BaB6 (Pm-3m, #221) by DFT (r2SCAN) → vibrational free energy F_vib at T = 50 K 110 meV/atom, vibrational free energy F_vib at T = 100 K 110 meV/atom, vibrational free energy F_vib at T = 200 K 105 meV/atom, vibrational free energy F_vib at T = 298 K 96 meV/atom, vibrational free energy F_vib at T = 600 K 41 meV/atom, vibrational free energy F_vib at T = 1000 K -80 meV/atom
NiTi2O5 (C2/c) by r2SCAN+U → vibrational free energy F_vib at T = 50 K 71 meV/atom, vibrational free energy F_vib at T = 100 K 71 meV/atom, vibrational free energy F_vib at T = 200 K 64 meV/atom, vibrational free energy F_vib at T = 298 K 51 meV/atom, vibrational free energy F_vib at T = 600 K -26 meV/atom, vibrational free energy F_vib at T = 1000 K -182 meV/atom